First-principles data

formula	symmetry	case	functional	mean nearest-neighbour (NN) spacing [Å]	film thickness measured between the outermost atomic centers [Å]	min. internuclear distance [Å]
(0001)-oriented hcp Rh surface	P63/mmc, hexagonal	6.5 Å slab	PBEsol	2.652	4.295	2.652
(10-10)-oriented ZrN surface	P63/mmc, hexagonal	5.5 Å slab	PBEsol	2.185	4.043	2.165
(010)-oriented Ge2Sc2Se2Te3 surface	Cm, monoclinic	5.7 Å slab	PBEsol	2.658	3.633	2.531
ScAu3	P63/mmc	(0001) surface, 9.6 Å film	PBE	2.884	7.263	2.848